First-principles data

LaPtSi2 (Cmcm) / r²SCAN / average formation energy E_f for a vacancy set 1.80 eV
K2Cu2SnTe4 (Fmm2), neutral Te monovacancy, tellurium-rich environment / r2SCAN+rVV10 / formation energy 1.41 eV
YWN3 (C2/c) / HSE06 / theoretical smallest valence-to-conduction band separation at the same k-point 3.54 eV / theoretical E_gap with SO coupling 3.36 eV
Fe3PdAs8 (P2/m) / r²SCAN / mass density 7.50 g/cc / decomposition energy (negative if stable) 8 meV atom⁻¹ / cohesive energy E_c 3.60 eV/atom / density of states at the Fermi level 0.22 per eV per atom
Ag2CdGeTeSe3(010) (Cm) / r²SCAN / adsorption energy of the undissociated H2 molecule with the r²SCAN meta-GGA -0.07 eV
Cd5SeS4 (I-4m2) / the study of doping limits (r2SCAN+rVV10, against HSE06's band edges) / n-type Fermi-level limit below E_C -0.80 eV / lowest Fermi level attainable by p-type doping, referenced to the VBM -0.07 eV
LiRu2O6(201) (P42/mnm) / r²SCAN / vacuum work function 6.53 eV
GaAl7N8 (Cm), Cd replacing Ga / r2SCAN, against HSE06's band edges / acceptor level above the VBM 1.30 eV / depth ΔE of the deepest defect level from the closer of E_c and E_v 1.30 eV / defect PL peak position 3.44 eV / defect capture barrier E_b (classical) 6.08 eV
Cd2OSe (I-42d) / HSE06 / formation energy per atom -0.83 eV/atom
Ag2MgSiTe4 (I-42m) / r²SCAN / formation energy per atom -0.33 eV/atom
Ir3Si5(021) (P21/c) / r²SCAN / surface energy 1.83 J m-2
ScInS3 (Cmc21) / TASK / theoretical difference between the minimum direct gap and the fundamental gap with the TASK functional 0.05 eV
Sn4TeS3(100) (Pm) / r2SCAN+rVV10 / surface energy 0.32 J m-2
HoNiAl(11-21) (P-62m) / r²SCAN / F adsorption energy (r2SCAN) -2.65 eV
Ag2Ga2Se3S (C2) / HSE06 / p-type Fermi surface complexity factor calculated with the HSE06 hybrid functional 1.1 / HSE06 hole effective mass along the lightest direction 0.40 m₀ / largest eigenvalue of the HSE06 hole effective mass tensor 1.00 m₀ / HSE06 minimum direct VB1–VB2 splitting near the VBM 0.15 eV / assured hole complexity factor calculated with the HSE06 hybrid functional 1.1 / assured hole DOS mass m_dh calculated with the HSE06 hybrid functional 0.68 m₀
beta-MoB(111) / BEEF-vdW, on RPBE's structures / O adsorption energy (BEEF-vdW) -0.99 eV / N adsorption energy (BEEF-vdW) -1.03 eV / difference in adsorption energies ΔE_ads(N) − ΔE_ads(O) at the BEEF-vdW level -0.04 eV
elpasolite Cs2NaMoCl6(111) / the study of adsorption in HSE06+D4 (starting from r2SCAN's structures) / E_ads of CO (HSE06+D4) -0.24 eV
Y2Ge5 (Pmmn), dilute limit of Co doping / r²SCAN / ΔH_sol(Co) 1.42 eV / enthalpy of solution of Co at saturation 2.06 eV / Co solute misfit volume ΔV 0.0 Å³
HfB2O5 (P21/c) / HSE06 / theoretical band gap 6.27 eV
NaSr2Pd (C2/m), neutral Sr monovacancy, strontium-rich environment / r²SCAN / formation energy 1.44 eV
HfVGa (I4/mmm) / r2SCAN+rVV10 / mean atomic volume 16.7 Å3/atom
kyawthuite (BiSbO4) (C2/c), neutral O monovacancy, oxygen-rich environment / r²SCAN / formation energy 3.57 eV
rock-salt MgSe / B3LYP / theoretical band gap 3.03 eV; vs experimental value: MgSe (zinc blende, F-43m): band gap 4.05 eV (300 K)
Ca3PbSe4 (Pmmm) / r²SCAN / magnetic moment 0.00 μ_B/atom